Simulation summary

HSE06 run on RbNaCdO2 [#15] finished: formation energy from the elements = -1.14 eV per atom